Calculated properties

Sn$_{2}$CdPb$_{2}$S$_{5}$ [R$\bar{3}$m, rhombohedral], (0001) in-plane biaxial strain of +0.75% | PBEsol | energy relative to the unstrained cell: 0.735 meV/atom | mean in-plane stress, positive in tension: 0.660 GPa
MnCoTe [F-43m] | PBEsol | density of states within about 0.2 eV of the Fermi level: 0.414 states/eV per atom | mean Fermi velocity: 4.667 10⁵ m/s | spin polarisation near the Fermi level: 100 % | largest spin moment on one atom: 3.450 μB
monoclinic Y2H2SOSe2 [No. 6] | PBEsol | volume: 18.1 Å³ per atom
Ba2PbF6 [Immm], +1.6% biaxial strain in the (010) plane | r²SCAN | volume: 19.2 Å³ per atom
ordered In$_{0.5}$Ga$_{0.5}$S [R3m, rhombohedral], (0001) in-plane biaxial strain of -2% | SevenNet-l3i5+D3(BJ) (machine-learned potential) | volume: 23.3 Å³ per atom
In$_{2}$Ni [Fm$\bar{3}$m, cubic], (001) in-plane biaxial strain of +2% | BLYP (remark: without LO-TO splitting) | highest zone-center phonon frequency: 126 cm⁻¹
AuAgBa$_{2}$O$_{4}$ [C2/m, monoclinic], [100], [001] shear strain component = +3.38% | PBE0+SOC (remark: without LO-TO splitting) | highest zone-center phonon frequency: 580 cm⁻¹
Sc$_{6}$N$_{3}$SO$_{2}$ [C2/m, monoclinic] | HSE06 | longitudinal speed of sound in a polycrystal: 8.941 km/s | transverse speed of sound in a polycrystal: 5.394 km/s | elastic Debye temperature: 771.8 K
AgIrTe$_{4}$ [P2/m, monoclinic], at a pressure of 1 GPa | BLYP | lowest optical phonon at the zone centre (negative if imaginary): 55.24 cm⁻¹
Al$_{4}$Cu$_{3}$Ni [P4/mmm, tetragonal] | PBEsol | lowest optical phonon at the zone centre (negative if imaginary): 100.2 cm⁻¹
Ti3NbAl4 [C2] | r²SCAN | mean distance from the Nb site to its 12 nearest neighbours: 2.870 Å
VBiSrBaO$_{6}$ [R3, rhombohedral] | PBEsol | formation energy: -2.38 eV per atom
InAgGe$_{2}$O$_{6}$ [R3, rhombohedral] | PBEsol | formation energy: -1.29 eV per atom
SnNi$_{2}$La [R$\bar{3}$m, rhombohedral] | PBEsol (remark: without LO-TO splitting) | highest zone-center phonon frequency: 230 cm⁻¹
CdSnCl6 [R-3] | LDA | elastic constant C33: 65.99 GPa | elastic constant C44: 20.73 GPa | Poisson's ratio (Hill average): 0.299 | longitudinal speed of sound in a polycrystal: 3.965 km/s | transverse speed of sound in a polycrystal: 2.123 km/s | elastic Debye temperature: 248.2 K
AuAgPt$_{2}$Zr$_{8}$ [I4/mmm, tetragonal] | PBEsol | volume: 20.0 Å³ per atom
HgAs$_{2}$S$_{4}$ [C2/m, monoclinic] | WC | mean electron effective mass: 0.42 electron masses
MgSe$_{2}$ [R$\bar{3}$m, rhombohedral], (0001) in-plane biaxial strain of +1.2% | HSE06 | calculated smallest direct gap: 1.069 eV | energy relative to the unstrained cell: 2.047 meV/atom | mean in-plane stress, positive in tension: 1.081 GPa
V$_{2}$TiSi$_{6}$ [C222, orthorhombic] | r²SCAN | volume: 13.0 Å³ per atom
Au$_{2}$CaSr$_{3}$Sb$_{2}$ [P$\bar{4}$m2, tetragonal] | r²SCAN (remark: doubtful) | mean electron effective mass: 0.17 electron masses
Mg$_{3}$Ba$_{3}$AsN$_{2}$H$_{3}$ [R3, rhombohedral] | TM (remark: doubtful) | hole mass (harmonic mean over directions): 6.899 m_e
Zn$_{3}$HgS$_{3}$Te [R3m, rhombohedral], uniaxial [1$\bar{1}$00] strain of -0.8% | PET-MAD-S 1.6+D3(BJ) (machine-learned potential) | lowest optical phonon at the zone centre (negative if imaginary): 15.06 cm⁻¹
Ni$_{2}$AgMo [I4/mmm, tetragonal] | PET-OMat-S (machine-learned potential) (remark: without LO-TO splitting) | highest zone-center phonon frequency: 220 cm⁻¹
AlGa$_{2}$B$_{3}$N$_{2}$P$_{4}$ [Cm, monoclinic], (001) in-plane biaxial strain of +0.75% | HSE06 | calculated smallest direct gap: 1.061 eV | energy relative to the unstrained cell: 1.353 meV/atom | mean in-plane stress, positive in tension: 2.187 GPa